Simulation summary

At the transition-state theory on r²SCAN+rVV10 level, the reaction [C8H17O3P]H* + MoCl5 → [C8H17O3P]MoCl4* + HCl at a full inhibitor layer of octylphosphonic acid (bound by OctPO3H2 + NH2* → PC8H18O3* + NH3; 4.3 per nm²), less one molecule per cell, on amorphous Si₃N₄ surface with 4.3 NH₂ nm⁻² and 4.3 NH nm⁻² (1.16 nm² cell, gas at 10 Pa) (remark: not checked against measurements; a chelated product may be lower; an unconfirmed saddle; its edge-sharing tetrahedra may be unusually reactive; one patch of a glass that a learned potential made; the reference layer relaxed to a lower form; the separated products may be too high; the slab has a lower form; with estimated vibrations) shows a log10 of the net turnover frequency in s⁻¹ at 250 °C, neglecting competing reactions of -5.5, a log10 of the net turnover frequency in s⁻¹ at 400 °C, neglecting competing reactions of -4.5 and a log10 of the net turnover frequency in s⁻¹ at 550 °C, neglecting competing reactions of -3.8.
At the HSE06 on r²SCAN geometries level, a Zn atom (bonded to 4 O at 1.91 to 2.02 Å) (the lower in coupling of 2 such) in a-InGaZnO (In:Ga:Zn = 1:3:6) (defect-free, quenched sample 1) (remark: such values missed their lab check; a learned potential made the glass) shows a ⁶⁷Zn quadrupolar coupling constant C_Q of -21.0 MHz.
According to r²SCAN+rVV10, Ruddlesden-Popper Sr5Ti4O13 (stress-free, space group Ccce, the ideal Ruddlesden-Popper cell's axes a ≤ b) (remark: not checked against measurements; functionals disagree on whether it's polar; the soft mode is very sensitive to the pseudopotentials) has a point-charge polarization with formal ionic charges of 0.0 μC/cm2.
According to HISS, chlorine incorporated in place of oxygen in an amorphous oxide of In, Ga and Zn in the atomic ratio 3:1:1 (mean over sites, Fermi level at the conduction band minimum, against ½Cl2 and ½O2) (remark: a learned potential made the glass; not checked against measurements; some sites trap no further electrons) has a ΔEf (charge +1) of 1.81 eV.
According to transition-state theory on r²SCAN+rVV10, the reaction GaCl3(g) → GaCl2* + Cl* (dissociative adsorption; the two halves go to opposite ends of two neighbouring dimers) at whichever two nearby dimer atoms give the lowest path (bare Ge and bare Ge) on 2×1-reconstructed clean Ge(001) (2.56 nm² cell) (remark: this method missed its lab check on barriers; a higher saddle may lie on the way; a lower path may exist) has a log10 k_ads→TS (k in s⁻¹) at 300 °C of 7.6, a log10 k_ads→TS (k in s⁻¹) at 400 °C of 8.3 and a log10 k_ads→TS (k in s⁻¹) at 500 °C of 8.8.
According to r²SCAN on HSE06 geometries, lithium at the gallium position (Li(Ga)) in alpha-GaN (charge 0, spin 1, about Cs symmetry, nucleus: Ga with 4 N at 1.92 to 1.96 Å, 1.96 Å from the atom with the most spin, mean of 3 alike) (remark: the isotropic part lacks core polarization; in a test radical the isotropic part was over 25% off the all-electron value) has a ⁶⁹Ga isotropic hyperfine coupling of -46.8 MHz and a dipolar hyperfine coupling T(⁶⁹Ga) (A∥ = A_iso + 2T) of 0.77 MHz.
At the rev-vdW-DF2 level, the band of the umbrella of CH3 bonded to Si (one mode per cell) at the reacting site before the step SiH2CH3* → SiH* + CH4(g) (at two bonded surface atoms (Si-SiH2CH3 and Si-H)) on otherwise H-saturated Si(110) surface (1.3 nm² cell) (remark: not checked against measurements) shows an infrared intensity I⊥ (per cell, field perpendicular to the surface plane) of 2.6 km/mol.
At the DD-PBE0 on HSE06 geometries level, sulfur at the oxygen position (S(O)) in bixbyite In₂O₃ [Ia3̄] (charge +3, spin 1/2, about C1 symmetry, nucleus: S with 1 O at 1.59 Å and 3 In at 2.51 to 2.63 Å, part of the defect and with the most spin) (remark: this charge is never the stable one) shows a ³³S nuclear quadrupole coupling constant of 45.7 MHz and a site spin magnetisation (Voronoi-cell integration) of 0.450 electrons.
According to DFT-HSE06, a complex of silicon at the gallium position and the fluorine interstitial (Si(Ga)–Fᵢ) in ZnGaInO₄ [P2/m] (Ga and Zn ordered in rows, charge +1, spin 1/2, about C1 symmetry, nucleus: F with 1 Ga at 1.84 Å and 1 Zn at 1.95 Å, part of the defect, 2.29 Å from the atom with the most spin) (remark: a lower, rearranged state exists) has a site spin magnetisation (Voronoi-cell integration) of 0.032 electrons, a Ns↑ − Ns↓ in the atom's PAW sphere of 0.001 electrons and a p-projected spin magnetization within the atom's PAW sphere of 0.031 electrons.
According to scalar-relativistic LDA, a free pair of neutral sulfur and xenon atoms (lowest electronic state found, relative to the separate atoms) (remark: not checked against measurements) has an E_int at R = 3.25 Å of -0.203 eV.
At the HSE06 ΔSCF on r²SCAN geometries level, a zirconium self-interstitial (Zrᵢ) in m-ZrO₂ (charge 0, atom: Zr with 7 O at 2.14 to 2.44 Å and 3 Zr at 2.61 to 2.86 Å, part of the defect) (remark: such values missed their lab check, which had only other elements) shows a Zr 3d binding energy shift with respect to the pristine bulk of -4.34 eV.
According to DFT-r2SCAN, Nb migration by the vacancy mechanism in Nb4N3 [I4/mmm] (self-diffusion, rich limits set by the pure elements or spontaneous vacancies, ignoring other compounds) (remark: this method missed its lab check; diffusion in real samples may be far faster) has an activation energy of diffusion with equilibrium vacancies, Nb-rich of 4.84 eV and an activation energy of diffusion with equilibrium vacancies, N-rich of 3.21 eV.
At the scalar-relativistic MP2 level, a free pair of neutral cadmium and thallium atoms (lowest electronic state found, head-on collision, by centre-of-mass energy) (remark: not checked against measurements) shows a turning-point distance for a collision energy of 300 eV of 1.024 Å.
At the DFT-r2SCAN level, S at the Ir(111)/α-quartz SiO₂(0001) coincidence interface with O-terminated SiO₂ (substituting for Ir 0.8 Å from the interface plane, one solute atom per 0.83 nm², matched at 13:4 surface cells, rotated by 13.9°, SiO2 strained by -0.4% and -0.4%) (remark: not checked against measurements; an idealized interface, with no sites tried inside the SiO2; the partner has distorted) shows a segregation energy ΔE_seg from a bulk Ir substitutional site (negative if bound) of -2.52 eV.
According to LC-ωPBE-D3(BJ)/SMD//B3LYP-D4, the aqueous cleavage of the Si-N bond of Si(NHSiH3)2(OH)-NHSiH3 (a cluster model of silicon nitride) by water (helped by NH4⁺) (3 further explicit waters, etchant at 1 mol/L, associative path) (remark: this method missed its lab check; in ωB97M-V/SMD it lies below a neighboring minimum, so is no barrier from that side) has a Gibbs free energy of TS2 (Si–N bond cleavage) relative to the separated reactants at 25 °C of 40.7 kJ mol⁻¹.
At the DD-RSH-CAM level, the tantalum interstitial (Taᵢ) in ferroelectric orthorhombic HfO₂ (remark: a lower state may be missing; spin-orbit coupling matters here, and is left out; less sure for a partly filled d or f shell; an unsure finite-size correction; this method missed its lab check) shows an ε(4+/5+) − Ev of 3.46 eV and an Ec − ε(4+/5+) of 3.64 eV.